Calculated properties

[optB88-vdW//rev-vdW-DF2] reaction Al(hfac)I* → AlI* + hfac* on Al-terminated θ-CuAl2(001), hfac: hexafluoroacetylacetonate (remark: this method puts whole depositions too far uphill; the surface itself rearranges): reaction energy with each species adsorbed separately = 0.22 eV
[rev-vdW-DF2] reaction H2O* + I* → HI* + OH* on Al-terminated γ-TiAl(110) (remark: not checked against measurements): reaction energy with each species adsorbed separately = 0.45 eV
[RPBE//r2SCAN+rVV10] α-cristobalite SiO2(101) with 4.9 single silanols per nm², reaction O-AlMe2* + NH2 → O-AlMe(CH2)* + NH3 (hydrogen abstraction by a radical; following O-H* + AlMe3 → O-AlMe2* + CH4; the grafted Al is bonded to one O and one OH of the surface), 1.63 nm² cell (remark: not checked against measurements): reaction energy from separated reactants to separated products = -0.48 eV, reaction energy ΔE from non-interacting reactants to adsorbed products, desorption not included = -0.58 eV, desorption energy of the gas-phase product = 0.10 eV
[rev-vdW-DF2//r2SCAN+rVV10] Si(100)-(2×1):Cl with one Cl on each dimer atom, etch step (*Ge)2SiCl2 → the surface without it + SiCl2(g) (SiCl2 leaving; once the site has reacted with 1 Cl2; Ge in place of three of the site's Si neighbours), 1.18 nm² cell (remark: r2SCAN+rVV10 missed its lab check on desorption; includes the strain of a crowded layer): E_rxn to the isolated products = 0.85 eV, product desorption energy = 0.25 eV
[rev-vdW-DF2//r2SCAN+rVV10] otherwise H-covered (0001) surface of 4H-SiC, reaction GeH4(g) → GeH3* + H* (dissociative adsorption) at two neighbouring top atoms (bare Si and bare Si), 0.98 nm² cell (remark: not checked against measurements; its electronic state is in doubt; other bonds change too): energy of the product relative to the separated reactants = -1.95 eV
[RPBE//rev-vdW-DF2] the reaction MoH(CO)* → Mo(CO)* + H* on Mo(110) (remark: this method puts whole depositions too far uphill): reaction energy with each species adsorbed separately = 0.19 eV
[RPBE//r2SCAN+rVV10] otherwise clean Si(001)-2×1, with its top layer of Ge, reaction H* + H* → H2(g) (recombinative desorption) at the two atoms of one dimer (Ge-H and Ge-H), 2.36 nm² cell (remark: not checked against measurements; other bonds change too; the surface rearranged as it relaxed): energy of reaction to the separated products = 0.76 eV, reaction energy to the adsorbed products, before desorption = 0.79 eV, desorption energy of the gaseous product = -0.03 eV
[optB88-vdW//rev-vdW-DF2] H atom transfer from adsorbed CH3CH(CH3)NCHCNCH(CH3)CH3 to the Si-terminated NiSi2(111) surface, leaving CH3CH(CH3)NCHCNC(CH3)CH3* (remark: not checked against measurements): reaction energy with each species adsorbed separately = 0.33 eV
[rev-vdW-DF2//r2SCAN+rVV10] bare (100) face of TiN, reaction [C2H5O]* + MoOCl4 → Cl* + [C2H5O]MoOCl3 at a full inhibitor layer of ethanol (bound by EtOH → C2H5O* + ½ H2; 6.7 per nm²), less one molecule per cell,, 1.78 nm² cell (remark: not checked against measurements): reaction energy from the separated reactants to the separated products = -0.20 eV
[rev-vdW-DF2] surface reaction CH3CN_ads → CH2CN_ads + H_ads on NiSi(111), Ni/Si termination (remark: not checked against measurements): reaction energy with each species adsorbed separately = -0.12 eV
[r2SCAN+rVV10] clean InAs(110) surface, reaction Sn (adatom) + In (top layer) → Sn (top layer) + In (adatom) (an adatom's exchange into the top layer), 1.57 nm² cell (remark: not checked against measurements): energy of reaction = -0.43 eV
[RPBE//rev-vdW-DF2] the reaction acac* → CH3C(O)CHC(CH2)O* + H* on Al/Ir-terminated IrAl(110), acac: acetylacetonate (remark: not checked against measurements): reaction energy with each species adsorbed separately = -0.39 eV
[RPBE//rev-vdW-DF2] the reaction CH3CHCH3* → CH3CCH3* + H* on Si-terminated C49-TiSi2(021) (axes a < c < b) (remark: not checked against measurements): reaction energy with each species adsorbed separately = 0.73 eV
[optB88-vdW//rev-vdW-DF2] the reaction SiI* + H* → HI* + Si* on Si-terminated Mo5Si3(110) (remark: not checked against measurements): reaction energy with each species adsorbed separately = 1.71 eV
[r2SCAN+rVV10//rev-vdW-DF2] the reaction HCl* → Cl* + H* on Mo/Si-terminated tetragonal MoSi2(110) (remark: not checked against measurements): reaction energy with each species adsorbed separately = -1.17 eV
[r2SCAN+rVV10//rev-vdW-DF2] elementary step Nb(CH3)Cl* + * → NbCl* + CH3* on Si-terminated NbSi2(10-12) (remark: this method puts whole depositions too far uphill): reaction energy with each species adsorbed separately = -0.67 eV
[optB88-vdW//rev-vdW-DF2] the reaction C2H6* → C2H5* + H* on Mo/N-terminated β-Mo2N(001) (remark: not checked against measurements): reaction energy with each species adsorbed separately = -0.01 eV
[rev-vdW-DF2] the reaction Al(CH3)F* → Al(CH3)* + F* on Rh(111) (remark: this method puts whole depositions too far uphill): reaction energy with each species adsorbed separately = 1.36 eV
[rev-vdW-DF2] decomposition CH2NH2* → CH2NH* + H* over Ni-terminated δ-Ni2Si(100), indexed with b < a < c (remark: not checked against measurements): reaction energy with each species adsorbed separately = 0.15 eV
[r2SCAN+rVV10] amorphous Al2O3 with 7.2 OH/nm², reaction O-H* + Mo(PhEt)2 → O-Mo(PhEt)(PhEt·H)* (Mo(PhEt)2 = bis(ethylbenzene)molybdenum) at a full inhibitor layer of acetic acid (bound by AcOH + OH* → C2H3O2* + H2O; 5.4 per nm²), 1.11 nm² cell (remark: not checked against measurements; a spectator ligand has slipped on or left its metal; one patch of a glass that a learned potential made; the reference layer relaxed to a lower form; the slab has a lower form): ΔE_r for forming the adsorbed products from the non-interacting reactants = 2.41 eV
[r2SCAN+rVV10//rev-vdW-DF2] elementary step CHCHCHO* + * → CHCHCO* + H* on Cu(111) (remark: not checked against measurements): reaction energy with each species adsorbed separately = 0.43 eV
[optB88-vdW//rev-vdW-DF2] elementary step CH3C(CH3)CH3* + * → CH3C(CH2)CH3* + H* on Ru(10-15) (remark: not checked against measurements): reaction energy with each species adsorbed separately = -0.69 eV
[rev-vdW-DF2//r2SCAN+rVV10] Al(111) bearing 3.6 terrace H per nm², etch step *AlH + *H → AlH2(g) (the Al is an adatom, and takes H from the terrace), 1.10 nm² cell (remark: not checked against measurements): reaction energy to the adsorbed products, before desorption = -0.60 eV
[r2SCAN+rVV10//rev-vdW-DF2] Cl atom transfer from adsorbed SiCl2N(CH3)2 to the Si-terminated TaSi2(10-12) surface, leaving SiClN(CH3)2* (remark: not checked against measurements): reaction energy with each species adsorbed separately = -0.24 eV